* rutile TiO2 with 2 Al for Ti and 1 O vacancy in 16 formula units, lowest arrangement found, (110) film clamped to the lattice of MoO2, space group P1: PBEsol (remark: not checked against measurements; the rutile cell can't hold a distortion that may lower it; for one orientation of the dopants) E(strained) − E(stress-free) 160.9 meV per formula unit, in-plane stress (σ_xx + σ_yy)/2 (tensile positive) -4.7 GPa, in-plane lattice-mismatch strain via basal parameter a (negative if compressive) 5.80 %, ε_in-plane imposed through lattice constant c (tensile strain positive) -5.44 %
* rutile TiO2 with 1 Ge for Ti in 8 formula units, (110) film at 0% biaxial strain, space group C2/m: LDA (remark: not checked against measurements; for one orientation of the dopants) E(strained) − E(stress-free) 0.0 meV per formula unit, in-plane stress (σ_xx + σ_yy)/2 (tensile positive) 0.0 GPa
* SrTiO₃ (perovskite, 4 f.u. cell, 1 Ba in place of Sr), (111) film clamped to the lattice of SrRuO3, space group Pm: r2SCAN+rVV10 (remark: not checked against measurements; for one orientation of the dopants) E(strained) − E(stress-free) 1.5 meV per formula unit, in-plane stress (σ_xx + σ_yy)/2 (tensile positive) -1.2 GPa, ε_biaxial (positive in tension) -0.37 %
* SrTiO₃ (perovskite, 4 f.u. cell, 1 Ba in place of Sr), (110)-oriented film under +2% biaxial strain, space group Pm: LDA (remark: not checked against measurements; for one orientation of the dopants) E(strained) − E(stress-free) 46.9 meV per formula unit, in-plane stress (σ_xx + σ_yy)/2 (tensile positive) 6.1 GPa
* rutile-phase TiO₂, (101) epi layer, fully strained to IrO₂, sp. gr. P21/c: LDA (remark: not checked against measurements) E(strained) − E(stress-free) 8.2 meV per formula unit, in-plane stress (σ_xx + σ_yy)/2 (tensile positive) -3.0 GPa, in-plane lattice-mismatch strain via basal parameter a (negative if compressive) -2.46 %, ε_in-plane imposed through lattice constant c (tensile strain positive) 7.55 %
* rutile-type TiO₂ with 2 substitutional Ga on the Ti sublattice and 1 vacancy on the O sublattice per 8-formula-unit cell, epitaxial (001) film at a biaxial strain of -2%, most stable of the arrangements tested, Cm phase: LDA (remark: not checked against measurements) E(strained) − E(stress-free) 24.9 meV per formula unit, in-plane stress (σ_xx + σ_yy)/2 (tensile positive) -6.8 GPa
* PbTiO₃ (perovskite), (001) film at 0% biaxial strain, space group Amm2: r2SCAN+rVV10 (remark: not checked against measurements) E(strained) − E(stress-free) 27.9 meV per formula unit, in-plane stress (σ_xx + σ_yy)/2 (tensile positive) 0.1 GPa
* rutile-type TiO₂ with 1 substitutional Mg on the Ti sublattice and 1 vacancy on the O sublattice per 8-formula-unit cell, epitaxial (001) film at a biaxial strain of -2%, most stable of the arrangements tested, Cm phase: r2SCAN+rVV10 (remark: not checked against measurements) E(strained) − E(stress-free) 25.2 meV per formula unit, in-plane stress (σ_xx + σ_yy)/2 (tensile positive) -6.7 GPa
* rutile-phase TiO₂, pseudomorphic (110) layer, equibiaxial strain 0%, crystal symmetry P42/mnm: r2SCAN+rVV10 (remark: not checked against measurements) E(strained) − E(stress-free) 0.0 meV per formula unit, in-plane stress (σ_xx + σ_yy)/2 (tensile positive) 0.0 GPa
* SrSnO₃ (perovskite), (001) film, +1% biaxial epitaxial strain, Pnma: r2SCAN+rVV10 (remark: not checked against measurements) E(strained) − E(stress-free) 11.1 meV per formula unit, in-plane stress (σ_xx + σ_yy)/2 (tensile positive) 2.8 GPa
* rutile TiO₂ supercell (8 formula units) with 1 Hf substituting for Ti, monoclinic Cm structure, constrained to the MoO₂ lattice in the (110) film plane: LDA (remark: not checked against measurements; for one orientation of the dopants) E(strained) − E(stress-free) 213.4 meV per formula unit, in-plane stress (σ_xx + σ_yy)/2 (tensile positive) -12.0 GPa, in-plane lattice-mismatch strain via basal parameter a (negative if compressive) 4.96 %, ε_in-plane imposed through lattice constant c (tensile strain positive) -6.68 %
* SrTiO₃ (perovskite, 8 f.u. cell, 4 Ca in place of Sr), one quasi-random cell, (001) film at +1% biaxial strain, space group Pm: LDA (remark: not checked against measurements; the perovskite cell's tilts and polarity may come from its cation order; for one orientation of the dopants) E(strained) − E(stress-free) 8.1 meV per formula unit